At the r2SCAN level, Na6NpO6 in R-3 shows an electron mass (in the ab plane) of 10 m_e and an electron mass (along c) of 18 m_e.

According to r2SCAN, HfZr2 in Cmcm has a colour CIELAB (L*) of 83, a colour CIELAB (a*) of -2, a colour CIELAB (b*) of 1 and a colour CIELAB (C*) of 3.

According to r²SCAN+rVV10, Ta6O13(TeO3)2 in P63/m has an electron density of states mass of 6.5 m_e, an effective density of conduction states at 300 K of 4.2e+20 per cm³, a distance to the next conduction band of 0.00 eV, a hole mass of 2.3 m_e, a hole density of states mass of 3.3 m_e and an effective density of valence states at 300 K of 1.5e+20 per cm³.

According to r²SCAN+rVV10, Sr2CoIr in R3m has a largest spin moment within a sphere of 1.59 μB.